Calculated properties

Q: What does PBEsol + a Boltzmann size-effect model give for half-Heusler MgNiSb (single-crystalline, specularity parameter p = 0, average over crystal orientations) (remark: not checked against measurements; its bulk resistivity comes from a calculation that missed its lab check)?
A: The thin-film resistivity at 295 K (5 nm thick) is 17.7 μΩ cm, the thin-film resistivity at 295 K (10 nm thick) is 13.0 μΩ cm, the thin-film resistivity at 295 K (20 nm thick) is 10.4 μΩ cm and the thin-film resistivity at 295 K (50 nm thick) is 8.87 μΩ cm.

Task: estimate the detailed balance with unit sticking on RPBE//rev-vdW-DF2 result for F adatom on Si-terminated Mo3Si(110) (remark: the same calculation in rev-vdW-DF2 missed its lab check on binding energies).
Answer: log10 of the desorption rate constant in s⁻¹ (200 °C) -35.0, log10 of the desorption rate constant in s⁻¹ (300 °C) -26.4 and log10 of the desorption rate constant in s⁻¹ (400 °C) -20.4

Task: estimate the RPBE//rev-vdW-DF2 result for the dissociation of adsorbed CH3CH2CH2 into adsorbed CH3CH2CH and H on Ru(10-11) (remark: not checked against measurements).
Answer: reaction energy (each species adsorbed separately) -0.58 eV

Q: What does hybrid DFT (HSE06) give for an O vacancy near the interface of Al2O3 on 4H-SiC(0001) (5.3 Å into the amorphous Al2O3 from interface 2, the C face, (000-1), of 4H-SiC against Al2O3, at a site bonded to 3 Al) (remark: one site in one model)?
A: The net spin moment (charge state +1) is 1 μB, the shortest distance across the vacancy, Al-Al (charge state +1) is 3.02 Å and the largest Hirshfeld spin of one atom, on Al (charge state +1) is 0.40 μB.

Q: What does ωB97M-V/SMD//B3LYP-D4 with no outer waters give for the uncharged aqueous species [Ti(H2PO2)(OH)3(H2O)2] (distorted octahedral, singlet, ligand bound by 1 O; ligand, in any protonation state: hypophosphite)?
A: The Wiberg bond order from Ti to the ligand's O is 0.50, the lowest Wiberg bond order from Ti to hydroxide is 0.95, the highest Wiberg bond order from Ti to hydroxide is 1.00, the lowest Wiberg bond order from Ti to water is 0.22 and the highest Wiberg bond order from Ti to water is 0.26.

Task: estimate the hybrid DFT (HSE06) result for Mg_Al in Al7BN8 in Cm, monoclinic (ordered alloy, Wyckoff position 4b, coordinated by 4 N at an average distance of 1.90 Å) (remark: not checked against measurements).
Answer: highest stable charge 2 e

Q: What does B2GP-PLYP-D3(BJ)//ωB97X-D3(BJ) give for the gas-phase dissociative ionization e⁻ + GaBr2 → GaBr⁺ + Br + 2 e⁻ (remark: not checked against measurements)?
A: The thermochemical threshold energy at 0 K is 11.10 eV.

Task: estimate the hybrid DFT (HSE06) result for a nearest-neighbor Ga_Zn–Va_Zn pair in InGaZnO4 (IGZO) in P2/m, monoclinic (Ga and Zn ordered in rows, charge 0, spin 1/2, about Cs symmetry, nucleus: In with 6 O at 2.14 to 2.22 Å, 3.98 Å from the atom with the most spin) (remark: this charge is never the stable one; the isotropic part lacks core polarization).
Answer: principal ¹¹⁵In hyperfine value (smallest in size) -13.1 MHz, principal ¹¹⁵In hyperfine value (middle in size) -13.6 MHz and principal ¹¹⁵In hyperfine value (largest in size) -14.1 MHz

Q: What does a collision-limit estimate on r2SCAN-D4//PBE0-D3(BJ) give for the gas-phase reaction WCl5(NH2Me) → WCl5 + MeNH2 (remark: not checked against measurements; spin-orbit coupling is treated only roughly)?
A: The log10 of an upper bound on the high-pressure rate constant in s⁻¹ (200 °C) is 4.4, the log10 of an upper bound on the high-pressure rate constant in s⁻¹ (300 °C) is 6.8 and the log10 of an upper bound on the high-pressure rate constant in s⁻¹ (400 °C) is 8.5.

Q: What does PBEsol on r2SCAN geometries give for Va_W^{0} in WSi2 (tungsten disilicide) in I4/mmm, tetragonal (element-rich limits at μ_i = μ_i(pure element) or where a vacancy formation energy reaches zero, other compounds neglected) (remark: not checked against measurements; may not be converged with the cell's size)?
A: The formation energy (W-rich) is 3.14 eV and the formation energy (Si-rich) is 1.80 eV.

Q: What does r2SCAN+rVV10 give for a free-standing (001) slab of antipolar orthorhombic (Pbca) ZrO2 with 8 cation layers (indexing cell: 10.1 × 5.3 × 5.1 Å, adsorbates: none) (remark: not checked against measurements)?
A: The effective coordination number in cation layer 1 (counted from the surface, mean of both faces) is 4.9, the effective coordination number in cation layer 2 (counted from the surface, mean of both faces) is 6.7, the effective coordination number in cation layer 3 (counted from the surface, mean of both faces) is 6.8 and the effective coordination number in cation layer 4 (counted from the surface, mean of both faces) is 6.8.

Task: estimate the ωB97M-V/SMD//B3LYP-D4 with 12 explicit outer waters plus a DLPNO-CCSD(T) correction found without them result for the ligand exchange [Bi(H2O)8]³⁺ + Cl⁻ → [BiCl(H2O)7]²⁺ + H2O in water (remark: the same calculation in ωB97M-V/SMD missed its lab check; the method's mean absolute error on like measurements is 2.3 log units).
Answer: log10 of the binding constant at 25 °C 3.3

Task: estimate the DFT (PBEsol) result for aluminum-doped TiO2 anatase with interstitial lithium (1 Al in place of Ti and 1 Li_int in 16 formula units) (minimum-energy configuration among those examined, symmetry C2, at zero applied stress, ideal anatase axes ordered a ≤ b) (remark: the same calculation in r2SCAN+rVV10 missed its lab check).
Answer: soft-mode frequency along a 200 cm-1, soft-mode frequency along b 200 cm-1, soft-mode frequency along c 310 cm-1, soft-mode share of the ionic permittivity along a 0.11, soft-mode share of the ionic permittivity along b 0.11 and soft-mode share of the ionic permittivity along c 0.11

Q: What does transition-state theory on PBEsol with r2SCAN+rVV10's prefactor give for a single Ru adatom on one layer of pseudomorphic Nb on Mo(110) (remark: not checked against measurements; the added element's arrangement is assumed)?
A: The rate per path of hopping in the easiest direction (25 °C) is 120 s⁻¹, the rate per path of hopping in the easiest direction (100 °C) is 14000 s⁻¹, the rate per path of hopping in the easiest direction (250 °C) is 2.9e+06 s⁻¹ and the rate per path of hopping in the easiest direction (400 °C) is 5.8e+07 s⁻¹.

Task: estimate the harmonic transition-state theory on optB88-vdW//rev-vdW-DF2 result for the surface reaction Ta(NH2)(a) → Ta(NH)(a) + H(a) on the N termination of ε-TaN(10-11) (remark: the same calculation in rev-vdW-DF2 missed its lab check on barriers).
Answer: log10 of the forward rate constant in s⁻¹ (200 °C) 4.7, log10 of the forward rate constant in s⁻¹ (300 °C) 6.2, log10 of the forward rate constant in s⁻¹ (400 °C) 7.3 and log10 of the backward rate constant in s⁻¹ (300 °C, per site at unit coverages) -3.9

Q: What does r2SCAN+rVV10 with HSE06 band edges give for interstitial Ti in trigonal Te in P3121 (remark: an unsure finite-size correction; a lower state may be missing; spin-orbit coupling matters here, and is left out; less sure for a partly filled d or f shell; a charge may not be stable; this method missed its lab check)?
A: The transition level above valence band (+3/+2) is 0.05 eV, the transition level below conduction band (+3/+2) is 0.57 eV, the transition level above valence band (+2/+1) is 0.28 eV and the transition level below conduction band (+2/+1) is 0.33 eV.

Q: What does ωB97X-D3(BJ) give for the gas-phase reaction Ru(cymene) + Si(OH)(NH2)3 → RuH(OSi(NH2)3)(cymene) (second reactant: a molecular model of a silanol on nitride; surface modeled: silicon nitride; cymene: p-cymene)?
A: The H-O distance (reacting bond in the second reactant) is 0.96 Å and the H-O Mayer bond order (reacting bond in the second reactant) is 0.94.

Q: What does ωB97M-V//ωB97X-D3(BJ) give for gaseous FeBr2(CO)4 (name: dibromotetracarbonyliron)?
A: The electronic energy of the quintet relative to the singlet is 0.68 eV.

Q: What does ωB97M-V/SMD//B3LYP-D4 give for the first transition state in the aqueous cleavage of the Ga-Sb bond of Ga(OH)2(H2O)-SbH2 (a cluster model of GaSb) by HF (3 further explicit waters, etchant at 1 mol/L, a path on which the metal first binds the new group; at this point: Ga-F forms, Ga-O breaks and 3 H transfers)?
A: The Ga-Sb Wiberg bond order (bond to the leaving group) is 0.97, the intrinsic atomic orbital charge on the central Ga is 0.96 e, the intrinsic atomic orbital charge on the leaving Sb is 0.12 e and the Ga-F Wiberg bond order (forming bond) is 0.22.

Q: What does PBEsol ΔSCF on r2SCAN geometries give for interstitial Si in zinc-blende SiGe in F-43m (an ordered alloy, charge +2, atom: Si with 4 Si at 2.48 to 2.49 Å and 6 Ge at 2.85 Å, part of the defect) (remark: such values missed their lab check; one k-point can split like atoms by about 0.3 eV; the frozen core may make Si's shifts 10 to 20% too large; less sure, as charge may have moved towards the hole)?
A: The core-level Si 2p binding-energy shift (relative to the perfect crystal) is 1.39 eV.

Q: What does DFT (r2SCAN) give for a Ga atom (bonded to 4 O; 3.25 Å from the defect) at interstitial H (charge -1; as a hydroxyl; nearest metals Ga at 2.5 Å, Ga at 2.5 Å, Zn at 2.9 Å, Ga at 3.0 Å and Ga at 3.2 Å) in non-crystalline Ga-Zn oxide of metal composition Ga:Zn = 2:1 (remark: such values missed their lab check; a learned potential made the glass; metals trap two of the electrons, and in HSE06 such forms are almost never as stable as charge +1; includes a lasting rearrangement of the glass)?
A: The quadrupole coupling C_Q of ⁷¹Ga is 18.8 MHz and the field-gradient asymmetry η is 0.60.

Task: estimate the CCSD(T)//ωB97X-D3(BJ) result for the gas-phase silylation TiI4 + SiH2Cl2 → Ti(SiHCl2)I3 + HI (remark: not checked against measurements).
Answer: reaction enthalpy at 298 K 157.8 kJ/mol

Task: estimate the r2SCAN+rVV10 result for a free-standing (111) film of 5 cation layers cut from cubic P-43m HfO2 (at -3% biaxial strain, bare, held to its symmetry) (remark: this method missed its lab check; keeps its phase only while its symmetry is held).
Answer: change from the bulk in the spacing between cation layers 1 and 2 (counted from the polarization's positive face) -0.1 %, change from the bulk in the spacing between cation layers 2 and 3 (counted from the polarization's positive face) 0.1 %, change from the bulk in the spacing between cation layers 3 and 4 (counted from the polarization's positive face) -0.1 % and change from the bulk in the spacing between cation layers 4 and 5 (counted from the polarization's positive face) -2.3 %

Task: estimate the DFT (r2SCAN) result for H_i in bixbyite scandium oxide (charge +1, atom: O with 1 H at 1.00 Å, 4 Sc at 2.20 to 2.43 Å and 1 O at 2.56 Å, 1.0 Å from the defect).
Answer: Bader charge of O (ground state) -1.43 e and change in the Bader charge of O (from the perfect crystal) -0.05 e